A neutral Al vacancy (VAl) in IrAl (R-3m) (32-site supercell, μ_Al at the Al-rich limit) was studied in PET-MAD-S 1.6 (machine-learned potential), where its formation energy equals 2.67 eV.
A neutral Cd vacancy (VCd) (site 4 of 4) in Hg2Cd4S3Se3 (P1) (24-atom host supercell, chemical potentials taken from the elemental phases) was studied in MACE-MPA-0+D3(BJ) (machine-learned potential), where its formation energy equals 2.66 eV.
A neutral Ge vacancy (VGe) in PbGeO4 (Pmn2_1) (24-atom host supercell, chemical potentials taken from the elemental phases) was studied in LDA, where its formation energy equals 11.82 eV.
A neutral Hf vacancy (VHf) in TiZr2HfSi4 (Pm) (32-atom host supercell, chemical potentials taken from the elemental phases) was studied in r2SCAN+SOC (remark: doubtful: it includes the strain energy of another functional's geometry), where its formation energy equals 3.75 eV.
Within MACE-MPA-0 (machine-learned potential), a neutral Cd vacancy (VCd) (site 2 of 6) in ordered CdS0.5Se0.5 (P3m1) (36-atom host supercell, chemical potentials taken from the elemental phases) is found to have a formation energy of 2.78 eV.
A neutral interstitial H atom (H_i) in yttrium orthoaluminate (YAlO3) (R32) (40-atom host supercell, chemical potentials taken from the elemental phases) was studied in r²SCAN (remark: doubtful: it includes the strain energy of another functional's geometry), where its formation energy equals 2.31 eV.
Neutral antisite Se on the S sublattice (SeS) in HfSSe (P3m1) (+1.5% biaxial (0001) strain, 27-atom supercell, elemental reference states) was studied in LDA (remark: doubtful: it includes the strain energy of another functional's geometry), where its formation energy equals 0.51 eV.
A neutral Pt vacancy (VPt) in a sheet of platinum diselenide (PtSe2) (36-site supercell, μ_Pt at the Pt-rich limit) was studied in PBEsol, where its formation energy equals 3.34 eV.
Within PBE, a neutral N vacancy (VN) in Cu2NF (P-4m2) (32-atom host supercell, chemical potentials taken from the elemental phases) is found to have a formation energy of -1.56 eV.
A neutral Cd interstitial in Cd2Sn2SSe3 (R3m) (32-atom cell, from the pure elements) was studied in LDA, where its formation energy equals 2.17 eV.
A neutral Ge vacancy (VGe) (site 3 of 7) in ordered Si0.125Ge0.875 (P3m1) (72-site supercell, μ_Si at the Si-rich limit) was studied in r²SCAN (remark: doubtful: it includes the strain energy of another functional's geometry), where its formation energy equals 2.77 eV.
A neutral N vacancy (site 3 of 4) in Ge3N4 (P31c) (28-atom cell, N-rich) was studied in MACE-MPA-0+D3(BJ) (machine-learned potential), where its formation energy equals 2.15 eV.
Within r²SCAN, neutral antisite S on the Se sublattice (SSe) in ordered MoS1.75Se0.25 (P3m1) (48-atom host supercell, chemical potentials taken from the elemental phases) (remark: doubtful: it includes the strain energy of another functional's geometry) is found to have a formation energy of -0.56 eV.
A neutral Te-on-Se antisite (site 3 of 4) in WSeTe (P3m1) (36-atom cell, from the pure elements) was studied in optB88-vdW (remark: doubtful: it includes the strain energy of another functional's geometry), where its formation energy equals 0.89 eV.
Within PET-OMat-S (machine-learned potential), neutral antisite Ga on the In sublattice (GaIn) (site 1 of 4) in GaIn2SbAs2 (P3m1) (48-atom host supercell, chemical potentials taken from the elemental phases) is found to have a formation energy of -0.04 eV.
Within PBE, a neutral interstitial H atom (H_i) in TaBiBa2O6 (Pm) (30-atom host supercell, chemical potentials taken from the elemental phases) is found to have a formation energy of 1.45 eV.